Simulation summary

TiPd2Zn (#139) by PET-MAD-S 1.6 (machine-learned potential) → bulk modulus B0 144 GPa
BaSr2Te2S (#15) by HSE06 → bulk modulus B0 36 GPa
Cs2PbF6 (P-3m1) by PET-MAD-S 1.6 (machine-learned potential) → bulk modulus B0 22 GPa
YNi2Zn (Pmma) by PBEsol → bulk modulus B0 104 GPa
NbCoAl (Pnma) by MACE-MPA-0 (machine-learned potential) → bulk modulus B0 177 GPa
Hg8N4ICl3 (#164) by PBEsol → bulk modulus B0 59 GPa
Al11InSb12 (#8) by PET-OMAD-S (machine-learned potential) (remark: doubtful: it relaxed to a cell whose proportions differ from the given one's by over 8%) → bulk modulus B0 56 GPa
SrMgSe2 (#166) by PBEsol → bulk modulus B0 54 GPa
RuPtNi2 (#119) by MACE-MPA-0 (machine-learned potential) → bulk modulus B0 255 GPa
AuSnBi2 (#59) by PBEsol → bulk modulus B0 58 GPa
LaPt4Pd (P6/mmm) by PET-OMat-S (machine-learned potential) → bulk modulus B0 164 GPa
BaPbF6 (#148) by PBEsol → bulk modulus B0 38 GPa
ScRh6Ga5 (#65) by PET-OMat-S (machine-learned potential) → bulk modulus B0 170 GPa
Sr2Ni2Pd4Sn (#5) by PET-OMat-S (machine-learned potential) → bulk modulus B0 86 GPa
Pt5Cu3 (#166) by PET-OMat-S (machine-learned potential) → bulk modulus B0 218 GPa
AuAgIn4 (#123) by PET-MAD-S 1.6 (machine-learned potential) → bulk modulus B0 56 GPa
HfNbTi3C5 (#107) by SevenNet-0 (machine-learned potential) → bulk modulus B0 271 GPa
SnGeSi4 (P3m1) by GFN1-xTB (tight binding) → bulk modulus B0 73 GPa
Sc5SiSe2S2 (#12) by r2SCAN → bulk modulus B0 90 GPa
YPb3 (Pm-3m) by PET-OMAD-S (machine-learned potential) → bulk modulus B0 53 GPa
PtCoCu2 (#119) by EAM (force field) → bulk modulus B0 171 GPa
Pb2SnSSe2 (Imm2) by PBEsol → bulk modulus B0 57 GPa
InBiSe2 (#8) by MACE-MPA-0 (machine-learned potential) → bulk modulus B0 30 GPa
ZrTi3Ta2Ge4 (#38) by r2SCAN → bulk modulus B0 160 GPa